Simulation summary

* ordered KAl₀.₅In₀.₅Sb [Cm, #8]: mBEEF heat of formation -0.4 eV per atom
* ordered Hf₀.₅Zr₀.₅S₁.₅Te₀.₅ [P3m1, #156]: RPA@r2SCAN heat of formation -1.6 eV per atom
* Al₂NbTi₃N₂ [P3m1, #156]: MS1 heat of formation -1.1 eV per atom
* Al₅Cu₄Ru [C2/m, #12]: r²SCAN heat of formation -0.3 eV per atom
* TiSiC2 [R3m]: GGA-PBEsol heat of formation -0.1 eV per atom
* Sn₄Au₂La₃ [C2/m, #12]: r²SCAN heat of formation -0.9 eV per atom
* ScSe₅ [Cmcm, #63]: HSE06+D3(BJ) (remark: doubtful: it includes the strain energy of another functional's geometry) heat of formation -0.7 eV per atom
* Pb3ZrTi2O9 [Pm]: revTPSS (remark: doubtful: it includes the strain energy of another functional's geometry) heat of formation -2.4 eV per atom
* AgRbCs₄O₂Se [P4/mmm, #123]: HSE heat of formation -1.0 eV per atom
* ordered Rb₀.₅Cs₀.₅AgTe [P3̄m1, #164]: GGA-PBEsol heat of formation -0.6 eV per atom
* ordered Mg₀.₁₂₅Hg₀.₅Zn₀.₃₇₅Te [P3m1, #156]: HSE heat of formation -0.5 eV per atom
* CaYLi2Sn2 [P-3m1]: HSE heat of formation -0.7 eV per atom